Task: estimate the r2SCAN+U+rVV10 result for RbSrTiBr6 (Cc, No. 9).
Answer: depth of the other spin channel's band edge below the valence band maximum 1.07 eV and conduction band edge splitting ΔE_c between spin channels 0.67 eV

Task: estimate the r2SCAN+rVV10 result for C28H28CoN2O12 (P-1, No. 2).
Answer: depth of the other spin channel's band edge below the valence band maximum 0.79 eV and conduction band edge splitting ΔE_c between spin channels 0.00 eV